Simulation summary

crystal, symmetry, system, theory, remark, result
SrAu₂GeSn, #44, -, DFT-HSE06, -, calculated electronic band gap 0.00 eV
Ti₃NbPd₂, #123, -, PET-OMat-S (machine-learned potential), -, ΔHf -0.38 eV per atom
C2GeSi, P3m1, -, DFT-r2SCAN, -, "near-Fermi-level density of states (DOS, window half-width ≈ 0.2 eV) 0.183 states/eV per atom"
TiNiZnIn, #216, -, DFT-PBEsol, -, elastic Debye temperature θD 303.6 K
Mn₆Bi₃SeS₂, #12, -, DFT (LDA), doubtful: it includes the strain energy of another functional's geometry, ΔHf 0.28 eV per atom
YRh₂PtB, #123, -, PBEsol+U, -, volume per atom 14.6 Å³/atom
MoCo₂, #63, at 5 GPa, DFT-r2SCAN, -, frequency of the lowest Γ-point optical mode (negative values denote imaginary frequencies) 126.8 1/cm
Y₄Au₃Li, #123, "+2.4% biaxial strain in the (001) plane, other dimensions held", PET-OMat-S (machine-learned potential), -, total energy per atom referenced to zero strain 11.50 meV/atom; half-trace of the in-plane stress tensor (compression negative) 3.091 GPa
LaAuO₂, #166, +1.5% biaxial strain in the (0001) plane, DFT-r2SCAN, -, calculated smallest valence-to-conduction band gap at the same k-point 2.825 eV
Mg₃ZnSeTe₃, #6, -, DFT-HSE06, -, me* 0.18 m_e
L-Mg₂NF, -, at 20 GPa, DFT-r2SCAN, without LO-TO splitting, highest-frequency Γ mode without LO–TO splitting 711 1/cm
Hf3Se2, I4/mmm, -, rVV10, -, "near-Fermi-level density of states (DOS, window half-width ≈ 0.4 eV) 0.414 states/eV per atom; highest zone-center phonon frequency of the computed cell 204.1 1/cm"